{"formula": "Al3 As1 In2 P4", "sg": "#160", "case": "germanium atom occupying an indium lattice site (GeIn) (next to 4 P), 1 in 8", "xc": "r2SCAN", "cell parameter a [Å]": 4.005, "c-axis length [Å]": 49.17, "avg. dopant–NN distance (4 neighbors) [Å]": 2.430, "lattice volume change on a per-atom basis [%]": -0.785}
{"formula": "Al2 In1 N3", "sg": "#36", "case": "phosphorus atom occupying a nitrogen lattice site (PN) (3-fold site), 1 in 18", "xc": "PBE", "cell parameter a [Å]": 9.913, "lattice constant b [Å]": 5.732, "c-axis length [Å]": 5.339, "avg. dopant–NN distance (3 neighbors) [Å]": 2.239, "lattice volume change on a per-atom basis [%]": 3.901}